Calculated properties

La5Ru3Ga2 [I213], In substituting for Ga, 1 in 8 by r²SCAN+SOC (remark: doubtful: it includes the strain energy of another functional's geometry) => energy of substitution 0.3 eV
θ-tantalum nitride, tantalum-site sodium, 1 out of 18 by r²SCAN-L (remark: doubtful: it includes the strain energy of another functional's geometry) => energy of substitution 3.6 eV
ordered CdS0.5Se0.5 [Pmm2], sulfur-site bismuth (site 2 of 2), 1 out of 6 by hybrid DFT (HSE06) (remark: doubtful: it includes the strain energy of another functional's geometry) => energy of substitution 3.0 eV
Cs2Sr2AsBi [P4mm], bismuth-site tellurium, 1 out of 4 by MS0 (remark: doubtful: it includes the strain energy of another functional's geometry) => energy of substitution -0.7 eV
Pd7Ta [C2/m], palladium-site lithium (next to 8 Pd and 4 Ta), 1 out of 28 by r²SCAN+D3(BJ)-ATM+SOC (remark: doubtful: it includes the strain energy of another functional's geometry) => energy of substitution 0.2 eV
NbLaCa2O6 [Pc], oxygen-site phosphorus (site 6 of 6), 1 out of 24 by hybrid DFT (HSE06) => energy of substitution 6.7 eV
Ca4AsBiO [I4mm], oxygen-site fluorine, 1 out of 5 by SevenNet-0 (machine-learned potential) => energy of substitution -0.1 eV
TaBa3NaO6 [R-3c], tantalum-site hafnium, 1 out of 4 by hybrid DFT (HSE06) => energy of substitution 2.4 eV
Al3Ru2 [I4/mmm], ruthenium-site copper, 1 out of 10 by MACE-MPA-0 (machine-learned potential) => energy of substitution 1.2 eV
chalcopyrite zinc germanium arsenide, germanium-site lead, 1 out of 10 by DFT-PBEsol => energy of substitution 0.7 eV
SnGaBaH [P3m1], tin-site bismuth, 1 out of 9 by DFT (r2SCAN) (remark: doubtful) => energy of substitution 0.2 eV
Au3PdLa2Ge4 [P-4m2], germanium-site gallium (site 2 of 3), 1 out of 16 by DFT-PBEsol (remark: doubtful) => energy of substitution -0.3 eV
RhIrY2 [Fm-3m], iridium-site palladium, 1 out of 8 by DFT (LDA) (remark: doubtful: it includes the strain energy of another functional's geometry) => energy of substitution -0.1 eV
ZrScSr2O6 [C2/m], oxygen-site fluorine (3-fold site), 1 out of 18 by DFT (LDA) (remark: doubtful: it includes the strain energy of another functional's geometry) => energy of substitution -3.4 eV
thortveitite-type scandium pyrogermanate, germanium-site silver, 1 out of 6 by PET-OMat-S (machine-learned potential) => energy of substitution 6.8 eV
ordered Sc0.5In0.25Ga0.25N [Pmmm], nitrogen-site carbon (next to 2 Ga and 4 Sc), 1 out of 16 by DFT-PBEsol => energy of substitution 3.9 eV
BeRbI3 [C2/m], iodine-site selenium (3-fold site), 1 out of 18 by hybrid DFT (HSE06) => energy of substitution 1.3 eV
cesium calcium iodide [Cmcm], iodine-site bromine (5-fold site), 1 out of 18 by BEEF-vdW (remark: doubtful: it includes the strain energy of another functional's geometry) => energy of substitution -0.5 eV
CsCl-type potassium fluoride, fluorine-site bromine, 1 out of 16 by MS2 (remark: doubtful: it includes the strain energy of another functional's geometry) => energy of substitution 2.7 eV
PtCoSe4, cobalt-site aluminum in a sheet, 1 out of 6 by DFT (r2SCAN) => energy of substitution -1.4 eV
TiZr2GeO8 [P2], germanium-site aluminum, 1 out of 4 by DFT-PBEsol => energy of substitution -1.3 eV
MnRbI3 [P6_3/mmc], manganese-site aluminum, 1 out of 6 by PET-OMat-S (machine-learned potential) => energy of substitution 0.1 eV
Zn5BeS3Se3 [Cm], sulfur-site arsenic (site 2 of 3), 1 out of 9 by DFT-PBEsol (remark: doubtful: it relaxed to a cell whose proportions differ from the given one's by over 8%) => energy of substitution 2.5 eV
LuAgTe2 [P-3m1], As substituting for Te, 1 in 18 by DFT (r2SCAN) => energy of substitution 1.0 eV